Q: What does r2SCAN give for Ag2BeSnSe4 in I-4?
A: The ρ is 5.59 g/cm³, the energy relative to competing phases is 1 meV atom⁻¹ and the cohesive energy of the solid is 3.32 eV/atom.

Q: What does r2SCAN give for He_i in Gd2Si2O7 in P21/c?
A: The He binding energy (one added atom) is -1.10 eV, the relaxation volume Ω_rel of an interstitial helium atom is 5.9 Å3 and the difference in total cell magnetic moment (with minus without one interstitial He atom) is 0.00 μ_B.

Task: estimate the r2SCAN+rVV10 result for AgIn2AsTe2 in I-4m2.
Answer: atomic volume 31.6 Å3/atom

Task: estimate the r2SCAN result for Rb24Pb7SnF48 in P-1.
Answer: atomic volume 20.6 Å3/atom

Q: What does r2SCAN, against HSE06's band edges give for Al_i in X2 phase Y2SiO5?
A: The donor energy level below the bottom of the conduction band is 1.36 eV, the acceptor transition level relative to the valence band maximum is 5.15 eV and the ionization energy of the deepest defect level, measured from the nearer band edge is 2.07 eV.

Q: What does r2SCAN give for a V2GaN MAX phase(20-21) slab?
A: The surface energy per unit area is 1.77 J/m^2.

Q: What does r2SCAN+rVV10 give for Cu2MgSnSe4 in I-42m?
A: The atomic volume is 23.7 Å3/atom.

Q: What does a learned potential (on structures that it relaxed and DFT didn't) give for laihunite (Fe3Si2O8) (ion: Cu, by: interstitial, directions: 1)?
A: The copper interstitial migration energy along the most favorable pathway (machine-learning potential) is 2.802 eV.

Task: estimate the r2SCAN result for Zr36N in P-3m1 (no spin).
Answer: ρ 6.44 g/cm³, cohesive energy of the solid 5.77 eV/atom and total density of states (TDOS) at EF 0.69 per eV per atom

Q: What does HSE06 give for Bi2P4O13 in C2/c?
A: The calculated electronic band gap is 6.39 eV.

Q: What does r2SCAN+rVV10 give for La5PSe4 in R-3m?
A: The E_form is -2.21 eV/atom.

Task: estimate the r2SCAN result for CrRh7 in Fm-3m.
Answer: maximum local magnetic moment 2.90 μ_B, magnetic polarization J 0.18 T, magnitude of the spin polarization at the Fermi level 18 % and energy advantage of parallel spin alignment over the best alternative arrangement 158 meV per magnetic atom

Q: What does the study of a defect (r2SCAN, against HSE06's band edges) give for Sr_Bi in Bi2Mo3O12 in P21/c?
A: The mid-gap defect formation energy in the most favourable chemical-potential limit is 0.77 eV.

Task: estimate the r2SCAN result for Mg4TiN4 in P-1.
Answer: net magnetization 0.00 Bohr magnetons per atom

Q: What does r2SCAN+rVV10 give for SnB2O3F2 in P31m?
A: The E_form is -2.57 eV/atom.

Q: What does HSE06 give for InAl2As3 in Cc?
A: The calculated smallest direct gap is 2.06 eV and the calculated Eg (with SOC) is 1.95 eV.

Task: estimate the r2SCAN result for a Nb2Ni3Si(10-11) slab in P63/mmc.
Answer: surface energy per unit area 2.67 J/m^2

Q: What does r2SCAN give for La7Pd3 in P63mc?
A: The ρ is 6.95 g/cm³, the energy relative to competing phases is -16 meV atom⁻¹, the cohesive energy of the solid is 4.52 eV/atom and the total density of states (TDOS) at EF is 1.05 per eV per atom.

Task: estimate the the study of a defect in HSE06 (with r2SCAN+rVV10's lattice and size correction) result for Vac_Te in HgBeTe2 in I-42d.
Answer: HSE06 donor charge transition level below the conduction band minimum 1.30 eV, acceptor transition level of the defect above the valence band maximum (HSE06) 1.09 eV and HSE06 energy separation between the deepest defect level and the nearest band edge 0.82 eV

Task: estimate the r2SCAN result for Na4PbO4 in P-1.
Answer: net magnetization 0.00 Bohr magnetons per atom

Task: estimate the r2SCAN result for TiNiSi-type ScRuSi.
Answer: atomic volume 15.9 Å3/atom

Q: What does r2SCAN give for Ca2Ir3Al9 in Cmcm?
A: The elastic shear modulus is 72 GPa and the elastic modulus is 180 GPa.

Task: estimate the r2SCAN+rVV10 result for a Sc4Au3Al(11-20) slab in R-3m.
Answer: surface energy per unit area 1.45 J/m^2

Task: estimate the r2SCAN+rVV10 result for W3Ru5B2 in P4/mbm.
Answer: atomic volume 12.7 Å3/atom